Calculated properties

* amorphous InGaZnO4, O atom (bonded to 3 In and 1 Ga; 3.56 Å from the defect) at an O vacancy holding one H (charge -1; as H on metal; the missing O was bonded to 1 In, 1 Ga and 1 Zn; nearest metals In at 1.5 Å, Ga at 1.6 Å, Ga at 2.6 Å, Ga at 3.5 Å and Ga at 3.6 Å): r²SCAN (remark: not checked against measurements; a learned potential made the glass; the structure isn't a minimum in HSE06; metals trap two of the electrons, and in HSE06 such forms are almost never as stable as charge +1; without the cell's charged background, about 0.2 eV higher per unit of positive charge; with the core hole its sign may differ) O 1s BE shift (initial state only) vs. mean O BE of the defect-free film 0.22 eV, O 1s binding energy shift without final-state effects, relative to the same atom in the absence of the defect 0.02 eV